Calculated properties

| Compound | Case | Method | Remark | Transition level above valence band of 4H-SiC (+1/0) [eV] | Transition level above valence band of 4H-SiC (0/-1) [eV] |
|---|---|---|---|---|---|
| C on Si's site near the interface of SiO2 on 4H-SiC(1-100) | 2.0 Å into the 4H-SiC from interface 1, at a site bonded to 4 C | HISS | one site in one model; the same calculation in HSE06 missed its lab check | 0.79 | 3.39 |